Simulation summary

Substitutional Cu on the In site (site 2 of 2) in ε-InSe (1/16 substitution) was studied in HSE06 hybrid DFT (remark: doubtful: it includes the strain energy of another functional's geometry), where its substitution energy equals 1.95 eV.